formula & space group & functional & result \\
\hline
PtCu6 & R-3 & EAM (force field) & stiffness matrix element C44 49.73 GPa; ν$_{H}$ 0.324; longitudinal sound speed in the polycrystalline material 4.355 km s⁻¹; S-wave velocity of the polycrystalline material 2.220 km s⁻¹; Debye temperature Θ$_{D}$ from the average sound velocity 326.6 K \\
KCdGeO$_{3}$F & #187 & DFT-r2SCAN & atomic volume 17 Å³/atom \\
HgMnF$_{6}$ & #12 & rev-vdW-DF2 & atomic volume 13 Å³/atom \\
AlMo$_{5}$W$_{3}$ & #44 & EAM (force field) & atomic volume 16 Å³/atom \\